Simulation summary

## LaCu0.625Ga0.375O3 [R-3c], random alloy
r2SCAN results
mean nearest-neighbor Cu–O bond distance: 1.97 angstrom
mean nearest-neighbor Ga–O bond distance: 1.97 angstrom